Calculations on BaAg$_4$Al$_4$ (P4$_2$/nmc, #137) with DFT (r2SCAN) yield a maximum ρλ over the transport axes of 30.7 ×10⁻¹⁶ Ω m².
Calculations on LiPuRuRh (F-43m, #216) with DFT (r2SCAN) yield a plasma energy ħω_p of 3.09 eV, a Fermi-surface rms average of v$_F$ of 2.59 ×10⁵ m/s, a ρλ of 14.2 ×10⁻¹⁶ Ω m² and a current spin polarization of 95 %.
Calculations on Y4RhSnGe4 (C2/m) with DFT (r2SCAN) yield a maximum ρλ over the transport axes of 54.9 ×10⁻¹⁶ Ω m².
With DFT (r2SCAN), we obtain for CaAgZnIn (F-43m) a 5p-projected electron count per In site in the occupied bands of 3.4 and a normalized first moment of the occupied In 5p projected density of states about E$_F$ of -2.32 eV.
With DFT (r2SCAN), we obtain for Y$_2$Zn$_5$Al$_3$ (P-4m2, #115) a mean atomic volume of 18.3 Å3/atom.
Calculations on K2FeO4 (Pnma) with r2SCAN+U yield a mean atomic volume of 16.2 Å3/atom.
With DFT (r2SCAN), we obtain for Pd6SnSbTe (I4mm) a volume-specific absorption cross-section σ$_{abs}$/V of a small sphere in H₂O (400–700 nm) of 21 μm²/μm³ and a volume-specific absorption cross-section σ$_{abs}$/V of a small sphere in H₂O (700–1350 nm) of 3.6 μm²/μm³.
Calculations on Na2PbTeO6 (Pnn2) with DFT (r2SCAN) yield a formation enthalpy of -1.40 eV atom⁻¹.
With DFT (r2SCAN), we obtain for Mg$_5$Ga$_4$Ge (P4/mmm, #123) a colour parameter L* of 88, a redness (a*) of 4, a yellowness (b*) of 1 and a chroma C* of 4.
With DFT (r2SCAN), we obtain for LaPt$_4$Si$_{12}$ (Im-3, #204) a Fermi-level density of states g(E$_F$) in the presence of SOC of 0.54 per eV per atom and a cohesive energy including spin-orbit coupling of 5.19 eV atom⁻¹.
With DFT (r2SCAN), we obtain for TaNi$_3$S$_4$ (P-43m, #215) a S quadrupolar asymmetry parameter η$_Q$ of 0.00, a magnitude of the S quadrupole coupling constant of 11.0 MHz and a highest S NQR frequency of 5.48 MHz.
With DFT (r2SCAN), we obtain for Sr$_3$Pd$_4$Si$_4$ (Immm, #71) a plasma energy ħω_p of 3.87 eV, a Fermi-surface rms average of v$_F$ of 5.19 ×10⁵ m/s, a ρλ of 18.1 ×10⁻¹⁶ Ω m², a minimum plasma frequency of 2.45 eV, a largest principal plasma frequency of 4.77 eV and a resistivity–mean free path product along the best axis of 12.7 ×10⁻¹⁶ Ω m².
With hybrid DFT (HSE06), we obtain for Na$_2$CoH$_5$ (P4/mmm, #123) a calculated bandgap of 2.71 eV.
Calculations on TlInMo2O8 (Pnma) with DFT (r2SCAN) yield an effective mass of electrons along the crystallographic b axis of 1.6 m₀, an effective electron mass in the a direction of 9.4 m₀ and an electron effective mass along [001] of 22 m₀.
With hybrid DFT (HSE06), we obtain for AgGe$_{13}$Si$_{17}$P (Pm, #6) a calculated bandgap of 0.00 eV.
Calculations on Y$_2$Au$_7$Al$_{12}$ (P-3, #147) with DFT (r2SCAN) yield a mean net atomic charge of Y from Bader analysis of 1.79 e, a mean net atomic charge of Au from Bader analysis of -3.43 e and a mean net atomic charge of Al from Bader analysis of 1.70 e.
Calculations on MgRu2Sb2 (I4/mmm) with DFT (r2SCAN) yield a formation enthalpy of 0.01 eV atom⁻¹.
With DFT (r2SCAN), we obtain for PdPt$_3$Si$_2$ (Pmc2$_1$, #26) an imaginary part of the interband dielectric function at 3 eV of 14 and an imaginary part of the interband dielectric function at 5 eV of 8.4.
With r2SCAN+U, we obtain for lanthanum chromite (Imma, #74) a magnetization M of 0.00 μ_B/atom.
With DFT (r2SCAN), we obtain for SrNi$_2$Al (R-3m, #166) (remark: metallic, and in good metals electrons carry most of the heat) a κ$_e$ (Wiedemann–Franz, 300 K) of 54 W/(m·K), a B/G of 2.27, a longitudinal wave speed c$_L$ of 4.78 km/s, a speed of sound (transverse waves) of 2.52 km/s, a mean acoustic wave velocity of 2.82 km/s, a θ$_{Debye}$ of 311 K and a κ$_{ph}$,min of 0.75 W/(m·K).
With r2SCAN+rVV10, we obtain for BaAsN (C2/m, #12) a colour parameter L* of 56, a redness (a*) of 12, a yellowness (b*) of 5 and a chroma C* of 13.
Calculations on Cs$_2$AgPbF$_6$ (Fm-3m, #225) with DFT (r2SCAN) yield a volume-specific absorption cross-section σ$_{abs}$/V of a small sphere in H₂O (400–700 nm) of 0.85 μm²/μm³ and a volume-specific absorption cross-section σ$_{abs}$/V of a small sphere in H₂O (700–1350 nm) of 31 μm²/μm³.
With DFT (r2SCAN), we obtain for Pd9AuSn2 (P4/mmm) a maximum ρλ over the transport axes of 13.9 ×10⁻¹⁶ Ω m².
With r2SCAN+U, we obtain for VOF (P2$_1$/c, #14) a mean V spin moment together with the spin it induces in its surroundings of 2 μB.